Calculated properties

With r2SCAN on HSE06 geometries, we obtain for O_{i} in InGaZnO4 [P2/m, No. 10] (Ga and Zn ordered in rows, charge +1, spin 1/2, about Cs symmetry, nucleus: Ga with 5 O at 1.87 to 2.04 Å, 2.04 Å from the atom with the most spin) (remark: the state is in doubt) a CQ(⁶⁹Ga) of 5.68 MHz and a ∫(ρ↑ − ρ↓) dV over the atom's Voronoi cell of -0.002 electrons.

Calculations on the O_{i}–O_{i} pair in β-Ga2O3 (charge -1, spin 1/2, about Ci symmetry, nucleus: Ga with 6 O at 1.94 to 2.11 Å, 4.26 Å from the atom with the most spin, mean of 2 alike) with HSE06 (remark: this charge is never the stable one) yield a CQ(⁶⁹Ga) of -14.1 MHz, an EFG asymmetry parameter η of 0.75, a ∫(ρ↑ − ρ↓) dV over the atom's Voronoi cell of 0.002 electrons, a local p-channel spin population (PAW-sphere projection) of 0.001 electrons and a d contribution to the site's PAW-sphere spin magnetisation of 0.001 electrons.

Calculations on As_{N} in wurtzite GaN [P63mc, No. 186] (charge +1, spin 1/2, about C1 symmetry, nucleus: Ga with 4 N at 1.96 to 1.97 Å, 3.27 Å from the atom with the most spin) with DD-PBE0 on HSE06 geometries (remark: the sign means little, as η is near 1) yield a CQ(⁶⁹Ga) of -3.76 MHz.